Simulation summary

Compound; Space group; Case; Functional; Remark; Result
Cu3Au-type Pt3Sn; -; -; vdW-DF2; -; density of states within about 0.4 eV of the Fermi energy 0.413 states/eV per atom
NbAs2(1 0 0) surface; C2/m, #12; 8.1 Å slab; SCAN; doubtful: it includes the strain energy of another functional's geometry; γ_surf 1.54 J/m²
ZnIn2Se4; P3m1, #156; atomically thin sheet, layer number N = 1; PET-OMat-S+D3(BJ) (machine-learned potential); -; formation energy per atom -0.44 eV atom⁻¹
Pd2Cu3Ga8; Cmmm, #65; Zn substituting for Ga (next to 4 Cu, 4 Ga and 2 Pd), 1/16 substitution; SOGGA; -; density of states within about 0.4 eV of the Fermi energy 0.314 states/eV per atom